diamond (C), interstitial C adjacent to a substitutional Ge atom, charge state -1, Cs symmetry; HSE06 at r2SCAN's lattice (remark: the defect has a further local mode, which wasn't calculated); shortest C–C bond length at the defect: 1.326 Å